Computed values

1. bare Cu(111), AlCl3 adsorbed, 0.88 nm² cell: optB88-vdW//r2SCAN+rVV10 (remark: not checked against measurements) adsorption energy for molecular (undissociated) adsorption, negative if favourable -1.27 eV
2. amorphous SiO2 surface bearing 4.1 OH groups per nm², bis(acetylacetonato)dicarbonylruthenium adsorbed on a full inhibitor layer of bis(dimethylamino)dimethylsilane (bound by SiMe2(NMe2)2 + H* → SiC4H12N* + C2H7N; 2.1 per nm²), less one molecule per cell,, 1.45 nm² surface unit cell: r2SCAN+rVV10 (remark: not checked against measurements; one patch of a glass that a learned potential made; the reference layer relaxed to a lower form; the slab has a lower form) adsorption energy for molecular (undissociated) adsorption, negative if favourable -1.08 eV
3. bare TiN(100), aniline adsorbed, 1.16 nm² cell: optB88-vdW//r2SCAN+rVV10 (remark: not checked against measurements) adsorption energy for molecular (undissociated) adsorption, negative if favourable -1.31 eV
4. amorphous Si3N4 with 4.3×10¹⁴ cm⁻² NH2 and 4.3×10¹⁴ cm⁻² NH, bis(cyclopentadienyl)dihydridomolybdenum adsorbed, 1.16 nm² surface unit cell: ωB97M-V//r2SCAN+rVV10 (remark: not checked against measurements; one patch of a glass that a learned potential made; the slab has a lower form) adsorption energy for molecular (undissociated) adsorption, negative if favourable -0.96 eV
5. bare Ru(0001), RuO4 adsorbed on a full inhibitor layer of 3-hexyne (bound by hexyne → C6H9* + ½ H2; 3.2 per nm²), less one molecule per cell,, 1.57 nm² cell: rev-vdW-DF2//r2SCAN+rVV10 (remark: not checked against measurements) adsorption energy for molecular (undissociated) adsorption, negative if favourable -3.26 eV
6. amorphous Al2O3 surface bearing 7.2 OH groups per nm², MoCl5 adsorbed on a full inhibitor layer of (dimethylamino)trimethylsilane (bound by SiMe3(NMe2) + H* → SiC3H9* + C2H7N; 2.7 per nm²), 1.11 nm² surface unit cell: HSE06-D3(BJ)//r2SCAN+rVV10 (remark: not checked against measurements; one patch of a glass that a learned potential made; the slab has a lower form) adsorption energy for molecular (undissociated) adsorption, negative if favourable -0.83 eV
7. bare W(110), H2 adsorbed on a full inhibitor layer of butylphosphonic acid (bound by BuPO3H2 → PC4H10O3* + ½ H2; 5.4 per nm²), 1.48 nm² cell: r2SCAN+rVV10 (remark: this method missed its lab check on layers' densities and losses) adsorption energy for molecular (undissociated) adsorption, negative if favourable -0.10 eV
8. amorphous MoO3 with 4.1 OH per nm² (a model of molybdenum's native oxide), MoO2Cl2 adsorbed on a full inhibitor layer of (dimethylamino)trimethylsilane (bound by SiMe3(NMe2) + H* → SiC3H9* + C2H7N; 2.7 per nm²), less one molecule per cell,, 1.46 nm² cell: optB88-vdW//r2SCAN+rVV10 (remark: not checked against measurements; one patch of a glass that a learned potential made) adsorption energy for molecular (undissociated) adsorption, negative if favourable -1.04 eV
9. Co native oxide surface model: wurtzite CoO(0001), 5.7 OH/nm², all bridging, MoCl5 adsorbed on a full inhibitor layer of aniline (bound by aniline + OH* → C6H6N* + H2O; 3.6 per nm²), 1.40 nm² surface unit cell: HSE06-D3(BJ)//r2SCAN+rVV10 (remark: not checked against measurements; includes a rearrangement of the surface; it binds more strongly between the inhibitors; the adsorbed precursor is ionized, so this holds only at about one per cell) adsorption energy for molecular (undissociated) adsorption, negative if favourable -1.93 eV
10. amorphous HfO2 surface bearing 6.7 OH groups per nm², trichloro(cyclopentadienyl)hafnium adsorbed on a full inhibitor layer of (dimethylamino)trimethylsilane (bound by SiMe3(NMe2) + H* → SiC3H9* + C2H7N; 2.5 per nm²), less one molecule per cell,, 1.19 nm² surface unit cell: ωB97M-V//r2SCAN+rVV10 (remark: not checked against measurements; includes a rearrangement of the surface; one patch of a glass that a learned potential made) adsorption energy for molecular (undissociated) adsorption, negative if favourable -1.53 eV
11. clean (110) facet of Mo, (diisopropylamino)silane adsorbed on a full inhibitor layer of (dimethylamino)trimethylsilane (bound by SiMe3(NMe2) → SiC5H14N* + ½ H2; 2.0 per nm²), less one molecule per cell,, 1.54 nm² surface unit cell: rev-vdW-DF2//r2SCAN+rVV10 (remark: not checked against measurements) adsorption energy for molecular (undissociated) adsorption, negative if favourable -3.11 eV
12. Cu2O(100) with a bridging OH density of 5.6 nm⁻², as a model of the native oxide on Cu, RuO4 adsorbed, 1.43 nm² surface unit cell: r2SCAN+rVV10 (remark: not checked against measurements; an electron probably moves on adsorption) adsorption energy for molecular (undissociated) adsorption, negative if favourable -2.33 eV
13. amorphous Ta2O5 surface bearing 4.7 OH groups per nm², tricarbonyl(2,3-dimethylbutadiene)ruthenium adsorbed, 1.27 nm² surface unit cell: optB88-vdW//r2SCAN+rVV10 (remark: not checked against measurements; one patch of a glass that a learned potential made; the slab has a lower form) adsorption energy for molecular (undissociated) adsorption, negative if favourable -1.31 eV
14. Si(100)-(2×1), with one Cl on each dimer atom, MoO2Cl2 adsorbed, 1.18 nm² cell: ωB97M-V//r2SCAN+rVV10 (remark: not checked against measurements) adsorption energy for molecular (undissociated) adsorption, negative if favourable -0.34 eV
15. clean (111) facet of Pt, MoO2Cl2 adsorbed on a full inhibitor layer of 3-hexyne (bound by hexyne → C6H9* + ½ H2; 3.0 per nm²), 1.67 nm² surface unit cell: rev-vdW-DF2//r2SCAN+rVV10 (remark: not checked against measurements) adsorption energy for molecular (undissociated) adsorption, negative if favourable -0.64 eV
16. clean (0001) facet of Co, tricarbonyl(trimethylenemethane)ruthenium adsorbed on a full inhibitor layer of acetic acid (bound by AcOH → C2H3O2* + ½ H2; 6.8 per nm²), less one molecule per cell,, 1.47 nm² surface unit cell: optB88-vdW//r2SCAN+rVV10 (remark: not checked against measurements) adsorption energy for molecular (undissociated) adsorption, negative if favourable -0.86 eV
17. amorphous TiO2 surface bearing 4.1 OH groups per nm², Mo(CO)6 adsorbed, 1.46 nm² surface unit cell: rev-vdW-DF2//r2SCAN+rVV10 (remark: not checked against measurements; one patch of a glass that a learned potential made) adsorption energy for molecular (undissociated) adsorption, negative if favourable -0.53 eV